[r2SCAN+D3] Mo (Im-3m): K0 = 282 GPa; vs measured: bulk modulus = 272.5 GPa (298 K, isothermal)